Calculated properties

zincite (ZnO), complex of a tin-on-zinc substitution and a vacant zinc site, charge +1, spin 1/2, about C1 symmetry, nucleus: Zn with 4 O at 1.94 to 2.00 Å, 2.0 Å from the atom with the most spin by PBEsol on HSE06 geometries -> ⁶⁷Zn quadrupolar coupling constant CQ 10.3 MHz, local spin population from Voronoi analysis 0.015 electrons